DFT results

We ran r²SCAN with HSE06 band edges + a hydrogenic model with r²SCAN's band mass on the Al_{i} defect in tetragonal perovskite BaTiO3 (remark: the perfect host is probably unstable at 0 K; a lower state may be missing; the host's gap is unsure) and found that its transition level above valence band (+3/+2) is 3.30 eV, its transition level below conduction band (+3/+2) is 0.01 eV, its transition level above valence band (+2/+1) is 3.30 eV, its transition level below conduction band (+2/+1) is 0.00 eV, its transition level above valence band (+1/0) is 3.31 eV and its transition level below conduction band (+1/0) is 0.00 eV. We ran DFT-HSE06 on N_O in amorphous In-Ga-Zn-O (In:Ga:Zn = 4:2:3) (original O-site coordination: 1 Zn + 2 In at 1.90, 2.05 and 2.19 Å, respectively) (remark: a learned potential made the glass; not checked against measurements, and a related check on crystals missed; one site in one model; may include the glass's own relaxation) and found that its transition level above valence band (+1/-1) is 1.70 eV. We ran r²SCAN+rVV10 + SOC on Mn substituting for Mo adjacent to V_Se in free-standing monolayer 2H-MoSe2 (remark: such values missed their lab check) and found that its transition level above valence band (-1/-2) is 2.02 eV, its transition level below conduction band (-1/-2) is -0.56 eV and its transition level relative to the vacuum level (-1/-2) is -3.46 eV. We ran DFT-HSE06 on interstitial Cr inside the layer in free-standing monolayer 2H-MoTe2 (remark: such values missed their lab check) and found that its transition level above valence band (0/-1) is 1.21 eV, its transition level below conduction band (0/-1) is 0.36 eV and its transition level relative to the vacuum level (0/-1) is -4.01 eV. We ran DFT-r2SCAN on Al on Si's site next to interstitial O in β-Si3N4 (P63/m) (in its lowest form at each charge) (remark: one charge would lose its carrier to a band; not checked against measurements) and found that its transition level above valence band (+1/0) is -0.21 eV, its pressure coefficient of the transition level's height above the valence band (+1/0) is -1 meV/GPa and its pressure coefficient of the transition level's depth below the conduction band (+1/0) is 15 meV/GPa. When the Cl_{i} defect in 4H-SiC (P6_3mc) is calculated with r²SCAN with HSE06 band edges (remark: a lower state may be missing; a charge may not be stable; the host's gap may be too narrow), the transition level above valence band (+1/0) is 2.79 eV, the transition level below conduction band (+1/0) is 0.34 eV, the transition level above valence band (0/-1) is 2.99 eV and the transition level below conduction band (0/-1) is 0.15 eV. When an adatom of N on free-standing monolayer phosphorene is calculated with DFT-HSE06 (remark: the same atoms are lower as another defect; such values missed their lab check), the transition level above valence band (+1/0) is 0.49 eV, the transition level below conduction band (+1/0) is 1.11 eV, the transition level relative to the vacuum level (+1/0) is -4.97 eV, the transition level above valence band (0/-1) is 0.92 eV, the transition level below conduction band (0/-1) is 0.68 eV and the transition level relative to the vacuum level (0/-1) is -4.54 eV. When the Sb_{Zn} defect in cubic ZnTe is calculated with DFT-HSE06 (remark: spin-orbit coupling matters here, and is left out), the transition level above valence band (+1/0) is 1.33 eV, the transition level below conduction band (+1/0) is 0.99 eV, the transition level above valence band (0/-1) is 1.72 eV and the transition level below conduction band (0/-1) is 0.60 eV.